Simulation summary

r²SCAN-D4/SMD//B3LYP-D4 with no outer waters predicts that the reaction [WF5(OH)] + HF ⇌ [WF6(H2O)] in aqueous solution (remark: not checked against measurements, and ωB97M-V/SMD's mean absolute error on binding constants is 8.1 log units) has a common logarithm of the reaction equilibrium constant at 25 °C of -2.6.